Formula, Space group, Case, Method, Result
CuInAl4O8, "F-43m, #216", "neutral point defect F_{i}, calculated in a cell of 28 atoms", r2SCAN+D4, net spin moment of the cell 1 μB; largest spin moment on one atom 0.571 μB
Co3Pt2Al, -, "(110) film, about 8 Å thick ({110} on the underlying tetragonal axes)", HSE06 hybrid DFT, density of states within about 0.2 eV of the Fermi level 0.292 states/eV per atom; spin polarisation near the Fermi level -29.67 %; largest spin moment on one atom 2.521 μB
ScCu3Ga2, P63/mmc, "(10-10) surface, 3.6 Å film", SOGGA, work function 4.2 eV
Mg3YCu3, "P6_3/m, #176", -, HSE06 hybrid DFT, computed band gap 0.0 eV